Computed values

DFT (r2SCAN) predicts that tetragonal Sn2LaKO6 (No. 123) (at 7.5 GPa) has a lattice parameter a of 3.998 angstrom, a unit-cell parameter c of 8.066 angstrom, a calculated density of 6.588 g/cm³, an average nearest-neighbour interatomic distance of 2.156 angstrom, a minimum first-shell distance around K of 2.827 angstrom and a distance from potassium to the furthest atom in its first coordination sphere of 3.014 angstrom. PBE+D3(BJ) predicts that monoclinic ordered MoTe0.75S1.25 (No. 8) (-0.5% biaxial strain in the (100) plane) has a lattice parameter a of 26.38 angstrom, a unit cell dimension b of 3.258 angstrom, a unit-cell parameter c of 5.582 angstrom, a calculated density of 6.504 g/cm³, an average nearest-neighbour interatomic distance of 2.471 angstrom and a minimum first-shell distance around Mo of 2.381 angstrom.